Simulation summary

europium trifluoride (P63/m, hexagonal) / DFT (PBEsol) / volumetric mass density: 6.127 g/cm^3 / average nearest-neighbor distance: 2.319 Å / lattice constant a: 5.979 Å / c-axis length: 3.658 Å / average distance from the F site to its 11 nearest neighbors: 2.641 Å [experimental value: EuF3 (Pnma): density = 6.79 g/cm³]
InFeY3S7 (P63, hexagonal) / DFT (PBEsol) / volumetric mass density: 4.579 g/cm^3 / average nearest-neighbor distance: 2.449 Å / lattice constant a: 9.427 Å / c-axis length: 6.237 Å / average distance from the Y site to its 7 nearest neighbors: 2.785 Å
Mg6MnO8 (Fm-3m), -1% uniaxial strain along [001] / DFT (PBEsol) / volumetric mass density: 3.750 g/cm^3 / average nearest-neighbor distance: 1.998 Å / minimum first-shell distance around O: 1.906 Å / first-shell O bond distance (max.): 2.104 Å / average transverse strain: 0.240 %
SnMgPb2Te4 (R3m, rhombohedral) / DFT (PBEsol) / volumetric mass density: 7.149 g/cm^3 / average nearest-neighbor distance: 3.107 Å / lattice constant a: 4.444 Å / c-axis length: 43.51 Å / average distance from the Mg site to its 6 nearest neighbors: 3.010 Å
Co4Y3As4 (Immm, orthorhombic) / r2SCAN meta-GGA / volumetric mass density: 7.246 g/cm^3 / average nearest-neighbor distance: 2.468 Å / lattice constant a: 3.864 Å / b-axis length: 3.974 Å / c-axis length: 23.94 Å / mean first-shell distance at the Co site: 2.326 Å
RuCr7 (I4/mmm, tetragonal) / r2SCAN meta-GGA (remark: doubtful) / volumetric mass density: 7.378 g/cm^3 / average nearest-neighbor distance: 2.564 Å / lattice constant a: 4.195 Å / c-axis length: 11.90 Å / mean first-shell distance at the Cr site: 2.640 Å
La2MgO4 (Cmce, orthorhombic) / HSE06 hybrid DFT / volumetric mass density: 6.355 g/cm^3 / average nearest-neighbor distance: 2.149 Å / lattice constant a: 5.502 Å / b-axis length: 12.40 Å / c-axis length: 5.610 Å / average distance from the La site to its 4 nearest neighbors: 2.451 Å
W2GaNaO8 (P-3m1, trigonal) / HSE06 hybrid DFT / volumetric mass density: 5.478 g/cm^3 / average nearest-neighbor distance: 1.849 Å / lattice constant a: 5.660 Å / c-axis length: 6.428 Å / average distance from the Ga site to its 6 nearest neighbors: 1.957 Å
C3H9ClSn (P21/m, monoclinic) / HSE06+D3 / volumetric mass density: 1.951 g/cm^3 / average nearest-neighbor distance: 1.257 Å / lattice constant a: 6.245 Å / b-axis length: 7.870 Å / c-axis length: 6.902 Å / lattice angle β of the conventional cell: 90.57 degrees
Zr3S4SeTe (P3m1, trigonal) / r²SCAN+D3(BJ) / volumetric mass density: 4.604 g/cm^3 / average nearest-neighbor distance: 2.627 Å / lattice constant a: 3.727 Å / c-axis length: 18.25 Å / average distance from the Zr site to its 6 nearest neighbors: 2.641 Å
manganese dibromide (P4/nbm, tetragonal) / DFT (PBEsol) / volumetric mass density: 4.849 g/cm^3 / average nearest-neighbor distance: 2.562 Å / lattice constant a: 6.747 Å / c-axis length: 6.462 Å / average distance from the Br site to its 3 nearest neighbors: 2.754 Å [experimental value: MnBr2 (CdI2 type, P-3m1): density = 4.385 g/cm³ (298 K, pycnometry in toluene)]
gallium(II) sulfide (Pnnm, orthorhombic) / DFT (PBEsol) / volumetric mass density: 4.216 g/cm^3 / average nearest-neighbor distance: 2.326 Å / lattice constant a: 4.601 Å / b-axis length: 9.582 Å / c-axis length: 3.637 Å / average distance from the Ga site to its 4 nearest neighbors: 2.371 Å [experimental value: GaS (hexagonal, P63/mmc): density = 3.75 g/cm³]
InFe2U (Fm-3m, cubic) / DFT (PBEsol) (remark: doubtful) / volumetric mass density: 12.26 g/cm^3 / average nearest-neighbor distance: 2.734 Å / lattice constant a: 6.314 Å / average distance from the Fe site to its 8 nearest neighbors: 2.734 Å
C42F28 (P-1) / HSE06+D3 / volumetric mass density: 1.981 g/cm^3 / average nearest-neighbor distance: 1.345 Å / lattice constant a: 7.512 Å / b-axis length: 9.161 Å / c-axis length: 13.00 Å / mean first-shell distance at the F site: 1.332 Å
Ni7Ti2 (C2/m, monoclinic) / r2SCAN meta-GGA / volumetric mass density: 8.039 g/cm^3 / average nearest-neighbor distance: 2.364 Å / lattice constant a: 4.484 Å / b-axis length: 7.995 Å / c-axis length: 6.097 Å / lattice angle β of the conventional cell: 106.8 degrees
ZrMnLi2Se4 (P2/m, monoclinic), ↑↓↑↓ spin stacking of (100) planes / r2SCAN meta-GGA / volumetric mass density: 4.829 g/cm^3 / average nearest-neighbor distance: 2.704 Å